First-principles data

crystal, symmetry, system, functional, remark, surface energy per unit area [J m-2]
hexagonal NaPt3AgB (10-10) surface, P6/mmm, -, DFT (r2SCAN), -, 1.3
triclinic Ti9Zn6Sn2N6 (001) surface, P-1, -, DFT (r2SCAN), -, 0.6
hexagonal ZrPtGa (20-21) surface, P-62m, -, DFT (r2SCAN), -, 1.8
orthorhombic NdPbGe (131) surface, Cmcm, -, DFT (r2SCAN), perhaps lowered by a distortion, 0.7
orthorhombic Ti3W3Be4Si2 (211) surface, Amm2, -, DFT (r2SCAN), -, 3.0
hexagonal ZrVC2 (10-10) surface, P6_3/mmc, -, DFT (r2SCAN), -, 1.9
orthorhombic LaBi2Cu3O3S3 (302) surface, Pmmn, -, DFT (r2SCAN), -, 0.6
CsBO2, R-3c, (01-12) surface, DFT (r2SCAN), -, 0.2